DFT results

MnNi2Li2O5 (C2/m) by r2SCAN+U -> magnetic moment 0.00 μ_B/atom